Computed values

[r²SCAN] PtNiMg₂ (space group Fm-3m): dNN(Mg–Ni) = 2.67 Å, dNN(Mg–Pt) = 2.67 Å
[r²SCAN+rVV10] C₉H₁₀N₂O (space group P-1): dNN(H–O) = 1.00 Å, dNN(C–H) = 1.08 Å, dNN(C–N) = 1.33 Å, shortest C–C distance = 1.37 Å
[r²SCAN+rVV10] YNaCs₂I₆ (space group Fm-3m): dNN(Y–I) = 2.99 Å, dNN(Na–I) = 3.06 Å, dNN(Cs–I) = 4.28 Å
[r²SCAN] AlCu (space group Cmcm): shortest Cu–Cu distance = 2.45 Å, dNN(Cu–Al) = 2.50 Å
[r²SCAN+rVV10] AgTmBaSe₃ (space group Cmcm): dNN(Ag–Se) = 2.59 Å, dNN(Tm–Se) = 2.86 Å, dNN(Ba–Se) = 3.22 Å
[r²SCAN] Zn₂Sr₂Ba (space group C2/m): shortest Zn–Zn distance = 2.55 Å, dNN(Sr–Zn) = 3.24 Å, dNN(Ba–Zn) = 3.81 Å
[r²SCAN] CrRbS₂ (space group R-3m): dNN(Cr–S) = 2.46 Å, dNN(Rb–S) = 3.24 Å
[r²SCAN+U] CoAc₃O₆ (space group Cmc2₁): dNN(Co–O) = 1.83 Å, dNN(Ac–O) = 2.42 Å
[r²SCAN] Sc3Cu2 (space group P4/mmm): dNN(Sc–Cu) = 2.79 Å, shortest Sc–Sc distance = 3.23 Å
[r²SCAN] In₅Ag₂Ba (space group Immm): dNN(Ag–In) = 2.78 Å, dNN(Ba–Ag) = 3.62 Å
[r²SCAN] PuBiCs₂O₆ (space group Fm-3m): dNN(Pu–O) = 2.02 Å, dNN(Bi–O) = 2.39 Å, dNN(Cs–O) = 3.13 Å
[r²SCAN] Pt₃La₂GeSi₄ (space group P-4m2): dNN(Pt–Si) = 2.43 Å, dNN(Ge–Si) = 2.54 Å, dNN(La–Si) = 3.25 Å
[r²SCAN] Ta₁₄Cu₃S₂₄ (space group P1): dNN(Cu–S) = 2.19 Å, dNN(Ta–S) = 2.44 Å
[r²SCAN] BaSr6Mg2 (space group C2/m): dNN(Sr–Mg) = 3.62 Å, dNN(Ba–Mg) = 3.92 Å
[r²SCAN] NiV₇ (space group Im-3m): dNN(V–Ni) = 2.56 Å, shortest V–V distance = 2.56 Å
[r²SCAN] UCr₂Rb₂O₁₀ (space group P-1): dNN(Cr–O) = 1.58 Å, dNN(U–O) = 1.78 Å, dNN(Rb–O) = 2.77 Å